DFT results

DFT-LDA run on In2Ga3BAs6 [Pm] (remark: doubtful: the cell and its end members may not have kept one structure) finished: mixing energy relative to In₅BAs₆ and Ga₅BAs₆ in the Pm structure = 15.25 meV per atom